DFT results

MEAM (force field) run on Ti [No. 191], +1.5% uniaxial deformation along [0001] finished: energy difference ΔE with respect to the unstrained lattice = 2.082 meV per atom, uniaxial stress σ (positive in tension) = 2.483 GPa
PET-OMat-S+D3(BJ) (machine-learned potential) run on InAl2As3 [Imm2], at 4 GPa finished: average κL at 300 K = 16.78 W/(m·K), lattice thermal conductivity (κxx + κyy + κzz)/3 at 300 K with one isotope per element = 16.79 W/(m·K)